hexagonal Bi₃CuZr₅ (P6₃/mcm, hexagonal) / r2SCAN meta-GGA / average interband dielectric loss factor ε″ over the 800–2500 nm band 33
hexagonal In₃PdNi₂Y₃ (P-62m, hexagonal) / r2SCAN meta-GGA / average interband dielectric loss factor ε″ over the 800–2500 nm band 26
CeFeSi-type TiTbGe / r2SCAN meta-GGA / average interband dielectric loss factor ε″ over the 800–2500 nm band 18
tetragonal Sn₄NbHf (I4/mcm, tetragonal) / r2SCAN meta-GGA / average interband dielectric loss factor ε″ over the 800–2500 nm band 33
PdVSe5 (Cmcm) / r2SCAN+rVV10 / average interband dielectric loss factor ε″ over the 800–2500 nm band 21
TiIrGe (P-62c) / r2SCAN meta-GGA / average interband dielectric loss factor ε″ over the 800–2500 nm band 26
trigonal AlZnCu₄Hf₂ (P-3m1, trigonal) / r2SCAN meta-GGA / average interband dielectric loss factor ε″ over the 800–2500 nm band 28
monoclinic Sn₄Cu₂Y₃ (C2/m, monoclinic) / r2SCAN meta-GGA / average interband dielectric loss factor ε″ over the 800–2500 nm band 25
TaSiSe (P4/nmm) / r2SCAN+rVV10 / average interband dielectric loss factor ε″ over the 800–2500 nm band 12
V3Cr2Ru (P4/mmm) / r2SCAN meta-GGA / average interband dielectric loss factor ε″ over the 800–2500 nm band 27
hexagonal InY₃O (P6₃/mmc, hexagonal) / r2SCAN meta-GGA / average interband dielectric loss factor ε″ over the 800–2500 nm band 23
tetragonal SnZr₂ScC (P4/mmm, tetragonal) / r2SCAN meta-GGA / average interband dielectric loss factor ε″ over the 800–2500 nm band 20
tetragonal SnInAu₂La (P4/nmm, tetragonal) / r2SCAN meta-GGA / average interband dielectric loss factor ε″ over the 800–2500 nm band 26
monoclinic TlRb₂Sb₂ (C2/m, monoclinic) / r2SCAN+rVV10 / average interband dielectric loss factor ε″ over the 800–2500 nm band 7.3
tetragonal Sn₃IrY (I4mm, tetragonal) / r2SCAN meta-GGA / average interband dielectric loss factor ε″ over the 800–2500 nm band 33
tetragonal AlVMn₂ (P4/mmm, tetragonal) / r2SCAN meta-GGA / average interband dielectric loss factor ε″ over the 800–2500 nm band 20